Simulation summary

## decomposition of surface-bound SiHF3 to surface-bound SiHF2 and fluorine adatom on Ru(0001)
optB88-vdW//rev-vdW-DF2 results
remark: the same calculation in rev-vdW-DF2 missed its lab check; the path may rise further; it probably has a faster way to split; only an estimate, as no saddle converged
energy barrier for the surface reaction from the adsorbed initial state: 0.77 eV
apparent activation barrier, referenced to the gas-phase reactant: 0.48 eV

## decomposition of surface-bound MoO2F2 to surface-bound MoOF2 and oxygen adatom on Mo(111)
optB88-vdW//rev-vdW-DF2 results
remark: the same calculation in rev-vdW-DF2 missed its lab check
energy barrier for the surface reaction from the adsorbed initial state: 0.69 eV
apparent activation barrier, referenced to the gas-phase reactant: -4.77 eV